Calculated properties

Ca-alloyed rock-salt MgO containing 4 Ca in place of Mg per 16 formula units, single stress-free SQS cell, P1, axes a$_{pc}$ ≤ b$_{pc}$ ≤ c$_{pc}$ by LDA (remark: the same calculation in PBEsol on the r2SCAN+rVV10 structure missed its lab check) => optical dielectric constant along the a axis 3.40, relative permittivity at optical frequencies for E ∥ b 3.40, optical-frequency dielectric constant for E ∥ c 3.43
perovskite SrTiO$_{3}$ supercell of 8 formula units with 1 Ti replaced by Y and 1 H added interstitially, most stable configuration found, fully relaxed, P1 symmetry, pseudocubic a ≤ b ≤ c by LDA (remark: the same calculation in PBEsol on the r2SCAN+rVV10 structure missed its lab check) => optical dielectric constant along the a axis 5.64, relative permittivity at optical frequencies for E ∥ b 5.40, optical-frequency dielectric constant for E ∥ c 5.39
perovskite SrHfO3 with 1 La for Sr and 1 N for O in 8 formula units, lowest arrangement found, stress-free, space group Pm, pseudocubic axes a ≤ b ≤ c by PBEsol (remark: the same calculation in PBEsol on the r2SCAN+rVV10 structure missed its lab check) => optical dielectric constant along the a axis 4.64, relative permittivity at optical frequencies for E ∥ b 4.63, optical-frequency dielectric constant for E ∥ c 4.71
perovskite SrTiO$_{3}$ supercell of 8 formula units with 1 Ti replaced by Sc and another 1 by Ta, most stable configuration found, fully relaxed, P1 symmetry, pseudocubic a ≤ b ≤ c by PBEsol (remark: the same calculation in PBEsol on the r2SCAN+rVV10 structure missed its lab check; functionals give different space groups) => optical dielectric constant along the a axis 5.76, relative permittivity at optical frequencies for E ∥ b 5.75, optical-frequency dielectric constant for E ∥ c 5.55
perovskite KNbO3, (001) film at -1% biaxial strain, space group Cm, pseudocubic axes a ≤ b by PBEsol on r²SCAN+rVV10 geometries (remark: this method missed its lab check; functionals give different space groups) => optical dielectric constant along the a axis 5.84, relative permittivity at optical frequencies for E ∥ b 5.84, optical-frequency dielectric constant for E ∥ c 5.04
Ba-alloyed SrTiO$_{3}$ perovskite with 1 Ba on the Sr sublattice per 4 formula units, (001) film at -3% biaxial strain, space group Cmm2, pseudocubic axes a ≤ b by PBEsol (remark: the same calculation in PBEsol on the r2SCAN+rVV10 structure missed its lab check; for one orientation of the dopants) => optical dielectric constant along the a axis 6.19, relative permittivity at optical frequencies for E ∥ b 6.12, optical-frequency dielectric constant for E ∥ c 5.36
(001) SrTiO$_{3}$/BaTiO$_{3}$ perovskite SL, 3 and 1 cation planes in turn, stress-free, space group Cm, pseudocubic axes a ≤ b by PBEsol on r²SCAN+rVV10 geometries (remark: this method missed its lab check; its symmetry isn't settled) => optical dielectric constant along the a axis 6.20, relative permittivity at optical frequencies for E ∥ b 6.20, optical-frequency dielectric constant for E ∥ c 6.16
perovskite SrTiO3 with 1 La for Sr and 1 Ga for Ti in 8 formula units, one quasi-random cell, stress-free, space group P1, pseudocubic axes a ≤ b ≤ c by PBEsol on r²SCAN+rVV10 geometries (remark: this method missed its lab check; its symmetry isn't settled) => optical dielectric constant along the a axis 5.97, relative permittivity at optical frequencies for E ∥ b 6.00, optical-frequency dielectric constant for E ∥ c 6.01